First-principles data

Within DFT-r2SCAN, Y3Au2Zn (P4/mmm, #123) is found to have a formation energy from the elements of -0.76 eV/atom.
CdHgSn2S2 (Pm, #6) was studied in PET-OMat-S (machine-learned potential) (remark: doubtful: it relaxed to a cell whose proportions differ from the given one's by over 8%), where its atomic volume equals 28.5 Å^3/atom.
Within PET-MAD-S 1.6 (machine-learned potential), Hf2TiZr6Ag3 (Cmmm, #65) is found to have a Voigt–Reuss–Hill shear modulus of 31.63 GPa, a Young's modulus E in the Hill approximation of 84.99 GPa, a frequency of the highest optical mode at Γ in the computed cell of 176.2 1/cm, a mixing energy relative to HfZr2Ag and TiZr2Ag in the P4/mmm structure of 8.888 meV atom⁻¹, a Poisson's ratio (Hill) of 0.344 and a speed of sound (longitudinal, polycrystalline) of 3.997 km s⁻¹.
Within DFT-PBEsol, CsRbLi2ZrSe4 (P2, #3) (remark: without LO-TO splitting) is found to have a highest optical phonon frequency at Γ of 407 1/cm.
NaCeS2 (R-3m, #166) was studied in DFT-PBEsol, where its a equals 4.078 Å, its c equals 19.71 Å, its density equals 3.989 g/cm3, its mean nearest-neighbour distance equals 2.840 Å and its average distance d_avg from Na to the 6 nearest atoms equals 2.935 Å.
Sc2As2STe5 (R3m, #160) was studied in r²SCAN+rVV10, where its formation energy from the elements equals -0.82 eV/atom.
Within PET-OMAD-S (machine-learned potential), SrCa2P2 (P-3m1, #164) is found to have a formation energy from the elements of -1.15 eV/atom.
Within DFT-PBEsol, TiPdAl (P63/mmc) is found to have a formation energy from the elements of -0.70 eV/atom.
Within LAK, alpha-Sn ((110)-plane biaxial strain: +1%) is found to have a mean density of states in a window of roughly ±0.2 eV centred on EF of 0.044 states/eV per atom, an energy difference ΔE with respect to the unstrained lattice of 1.821 meV atom⁻¹ and an average in-plane stress (tensile positive) of 0.739 GPa.
Within AK13, Rb2SrMgSb2 (P-4m2) is found to have a relative permittivity εr (electronic contribution, averaged over directions) of 5.266 and an isotropically averaged refractive index n(λ → ∞) of 2.295.
Within DFT-r2SCAN, Cu5Pb (R32, #155) is found to have a formation energy from the elements of 0.21 eV/atom.
Within PBEsol+SOC, ErFe2Si2 (I4/mmm, #139) ((001)-plane biaxial strain: +1%) is found to have a total magnetic moment per atom of 0.60 μ_B/atom.